Calculated properties

Y3FeSe in P21/m
functional: r²SCAN
Y 4d partial density of states at the Fermi level per eV per Y atom: 0.54
Fe 3d partial density of states at the Fermi level per eV per Fe atom: 0.52
Se 4p partial density of states at the Fermi level per eV per Se atom: 0.056

Rb2K6Hg3O in C2/m
functional: r²SCAN
Hg 5d partial density of states at the Fermi level per eV per Hg atom: 0.002
O 2p partial density of states at the Fermi level per eV per O atom: 0.15

Sc8PtAu2 in C2/m
functional: r²SCAN
Sc 3d partial density of states at the Fermi level per eV per Sc atom: 0.39
Pt 5d partial density of states at the Fermi level per eV per Pt atom: 0.11
Au 5d partial density of states at the Fermi level per eV per Au atom: 0.050

Fe3RhIr in Cmcm
functional: r²SCAN
Fe 3d partial density of states at the Fermi level per eV per Fe atom: 0.83
Rh 4d partial density of states at the Fermi level per eV per Rh atom: 0.37
Ir 5d partial density of states at the Fermi level per eV per Ir atom: 0.26

Y4Pt3Ga in Pmm2
functional: r²SCAN
Y 4d partial density of states at the Fermi level per eV per Y atom: 0.80
Pt 5d partial density of states at the Fermi level per eV per Pt atom: 0.13
Ga 4s partial density of states at the Fermi level per eV per Ga atom: 0.027
Ga 4p partial density of states at the Fermi level per eV per Ga atom: 0.60

Y3Fe2Ge7 in Cmmm
functional: r²SCAN
Y 4d partial density of states at the Fermi level per eV per Y atom: 0.46
Fe 3d partial density of states at the Fermi level per eV per Fe atom: 1.01
Ge 4s partial density of states at the Fermi level per eV per Ge atom: 0.055
Ge 4p partial density of states at the Fermi level per eV per Ge atom: 0.25

Y6Sn2AsTe3 in C2/m
functional: r2SCAN+rVV10
Y 4d partial density of states at the Fermi level per eV per Y atom: 0.33
Sn 5s partial density of states at the Fermi level per eV per Sn atom: 0.001
Sn 5p partial density of states at the Fermi level per eV per Sn atom: 0.13
As 4s partial density of states at the Fermi level per eV per As atom: 0.002
As 4p partial density of states at the Fermi level per eV per As atom: 0.038
Te 5s partial density of states at the Fermi level per eV per Te atom: 0.002

CaEuRh2Sn4 in Amm2
functional: r²SCAN
Ca 3d partial density of states at the Fermi level per eV per Ca atom: 0.25
Eu 5d partial density of states at the Fermi level per eV per Eu atom: 0.38
Eu 4f partial density of states at the Fermi level per eV per Eu atom: 0.83
Rh 4d partial density of states at the Fermi level per eV per Rh atom: 0.40
Sn 5s partial density of states at the Fermi level per eV per Sn atom: 0.056
Sn 5p partial density of states at the Fermi level per eV per Sn atom: 0.28

Mn4Co8Ga3Al in R-3m
functional: r²SCAN
Mn 3d partial density of states at the Fermi level per eV per Mn atom: 0.35
Co 3d partial density of states at the Fermi level per eV per Co atom: 0.43
Ga 4s partial density of states at the Fermi level per eV per Ga atom: 0.019
Ga 4p partial density of states at the Fermi level per eV per Ga atom: 0.18
Al 3p partial density of states at the Fermi level per eV per Al atom: 0.10

Pu5Ir3 in I4/mcm
functional: r²SCAN
Pu 6d partial density of states at the Fermi level per eV per Pu atom: 0.31
Pu 5f partial density of states at the Fermi level per eV per Pu atom: 1.66
Ir 5d partial density of states at the Fermi level per eV per Ir atom: 0.30

Sc2VRu5Si2 in P4/mbm
functional: r²SCAN
Sc 3d partial density of states at the Fermi level per eV per Sc atom: 0.25
V 3d partial density of states at the Fermi level per eV per V atom: 0.27
Ru 4d partial density of states at the Fermi level per eV per Ru atom: 0.56
Si 3p partial density of states at the Fermi level per eV per Si atom: 0.16

Mg3Ir4Sn in Pmmm
functional: r²SCAN
Ir 5d partial density of states at the Fermi level per eV per Ir atom: 0.34
Sn 5s partial density of states at the Fermi level per eV per Sn atom: 0.023
Sn 5p partial density of states at the Fermi level per eV per Sn atom: 0.15

CuInZrTe3 in Cmcm
functional: r2SCAN+rVV10
Cu 3d partial density of states at the Fermi level per eV per Cu atom: 0.011
In 5s partial density of states at the Fermi level per eV per In atom: 0.018
In 5p partial density of states at the Fermi level per eV per In atom: 0.004
Zr 4d partial density of states at the Fermi level per eV per Zr atom: 0.096
Te 5s partial density of states at the Fermi level per eV per Te atom: 0.001
Te 5p partial density of states at the Fermi level per eV per Te atom: 0.025

Nb4GaC2 in Cmcm
functional: r²SCAN
Nb 4d partial density of states at the Fermi level per eV per Nb atom: 0.64
Ga 4s partial density of states at the Fermi level per eV per Ga atom: 0.010
Ga 4p partial density of states at the Fermi level per eV per Ga atom: 0.13
C 2p partial density of states at the Fermi level per eV per C atom: 0.083

Hf2CuGe4 in Cmcm
functional: r²SCAN
Hf 5d partial density of states at the Fermi level per eV per Hf atom: 0.44
Cu 3d partial density of states at the Fermi level per eV per Cu atom: 0.11
Ge 4s partial density of states at the Fermi level per eV per Ge atom: 0.017
Ge 4p partial density of states at the Fermi level per eV per Ge atom: 0.17

GaV2Te4 in C2/m
functional: r2SCAN+rVV10
Ga 4s partial density of states at the Fermi level per eV per Ga atom: 0.30
Ga 4p partial density of states at the Fermi level per eV per Ga atom: 0.055
V 3d partial density of states at the Fermi level per eV per V atom: 0.55
Te 5s partial density of states at the Fermi level per eV per Te atom: 0.016
Te 5p partial density of states at the Fermi level per eV per Te atom: 0.19

Sc3AgS in Pnma
functional: r²SCAN
Sc 3d partial density of states at the Fermi level per eV per Sc atom: 0.80
Ag 4d partial density of states at the Fermi level per eV per Ag atom: 0.047
S 3p partial density of states at the Fermi level per eV per S atom: 0.035

Cs3AcTh2Te6 in C2/m
functional: r2SCAN+rVV10
Ac 6d partial density of states at the Fermi level per eV per Ac atom: 1.32
Ac 5f partial density of states at the Fermi level per eV per Ac atom: 0.069
Th 6d partial density of states at the Fermi level per eV per Th atom: 1.54
Th 5f partial density of states at the Fermi level per eV per Th atom: 0.50
Te 5s partial density of states at the Fermi level per eV per Te atom: 0.004
Te 5p partial density of states at the Fermi level per eV per Te atom: 0.092

Pt2HfSn in Cmcm
functional: r²SCAN
Pt 5d partial density of states at the Fermi level per eV per Pt atom: 0.22
Hf 5d partial density of states at the Fermi level per eV per Hf atom: 0.55
Sn 5s partial density of states at the Fermi level per eV per Sn atom: 0.063
Sn 5p partial density of states at the Fermi level per eV per Sn atom: 0.33

La2MgAs2 in P4/mbm
functional: r2SCAN+rVV10
La 5d partial density of states at the Fermi level per eV per La atom: 0.17
La 4f partial density of states at the Fermi level per eV per La atom: 0.027
As 4s partial density of states at the Fermi level per eV per As atom: 0.001
As 4p partial density of states at the Fermi level per eV per As atom: 0.054

LaRu2Si2N in I4/mmm
functional: r²SCAN
La 5d partial density of states at the Fermi level per eV per La atom: 0.25
La 4f partial density of states at the Fermi level per eV per La atom: 0.035
Ru 4d partial density of states at the Fermi level per eV per Ru atom: 0.41
Si 3p partial density of states at the Fermi level per eV per Si atom: 0.049
N 2p partial density of states at the Fermi level per eV per N atom: 0.027

Hf3TiRh2 in P4/mmm
functional: r²SCAN
Hf 5d partial density of states at the Fermi level per eV per Hf atom: 0.58
Ti 3d partial density of states at the Fermi level per eV per Ti atom: 0.52
Rh 4d partial density of states at the Fermi level per eV per Rh atom: 0.36

NbFe4Pt in F-43m
functional: r²SCAN
Nb 4d partial density of states at the Fermi level per eV per Nb atom: 0.53
Fe 3d partial density of states at the Fermi level per eV per Fe atom: 0.28
Pt 5d partial density of states at the Fermi level per eV per Pt atom: 0.13

YPt4Au in F-43m
functional: r²SCAN
Y 4d partial density of states at the Fermi level per eV per Y atom: 0.28
Pt 5d partial density of states at the Fermi level per eV per Pt atom: 0.46
Au 5d partial density of states at the Fermi level per eV per Au atom: 0.050